Simulation summary

cubic Na$_{3}$AuO (Pm$\bar{3}$m)
functional: DFT (LDA)
energy of formation: -0.9 eV/atom

rhombohedral B$_{7}$P$_{2}$N$_{3}$Sb$_{2}$ (R3m)
functional: DFT-HSE06
energy of formation: 0.3 eV/atom

SnPt3Te8 (C2/m)
functional: rev-vdW-DF2
energy of formation: -0.3 eV/atom

orthorhombic Cs$_{2}$Sn$_{2}$Br$_{5}$I (Amm2)
functional: WC
remark: doubtful: it includes the strain energy of another functional's geometry
energy of formation: -1.3 eV/atom

cubic NbIrPb (F$\bar{4}$3m)
functional: optB88-vdW
energy of formation: -0.1 eV/atom

In4Se3S (Pm)
functional: HSE06+D3(BJ)
energy of formation: -0.6 eV/atom

orthorhombic La$_{2}$CuGa (Pmm2)
functional: DFT (LDA)
remark: doubtful: it includes the strain energy of another functional's geometry
energy of formation: -0.3 eV/atom

TaRu2Si (P4/mmm)
functional: DFT (LDA)
energy of formation: -0.5 eV/atom

tetragonal YTi$_{2}$AlC (P4/mmm)
functional: SCAN+rVV10
energy of formation: -0.5 eV/atom

orthorhombic Ag$_{2}$CuSnS$_{4}$ (Fmm2)
functional: DFT (LDA)
remark: doubtful: it includes the strain energy of another functional's geometry
energy of formation: -0.3 eV/atom

trigonal CaAg$_{2}$Se$_{2}$ (P$\bar{3}$m1)
functional: r2SCAN+SOC
energy of formation: -1.0 eV/atom

rhombohedral Mg$_{2}$NiCu$_{3}$ (R$\bar{3}$m)
functional: SevenNet-0 (machine-learned potential)
energy of formation: -0.2 eV/atom